DFT results

Sn2Ge5Te7 (space group R-3m) was studied in SG4 (remark: doubtful: it includes the strain energy of another functional's geometry), where its formation energy per atom equals -0.15 eV per atom.
Within r2SCAN meta-GGA, Au2InAsSe4 (space group I-4) is found to have a formation energy per atom of -0.09 eV per atom.
Within RPA@r2SCAN, InIrF6 (space group R-3) is found to have a formation energy per atom of -2.00 eV per atom.
Within r2SCAN meta-GGA, hexagonal Co5Cu (space group P-6m2, hexagonal) is found to have a formation energy per atom of 0.04 eV per atom.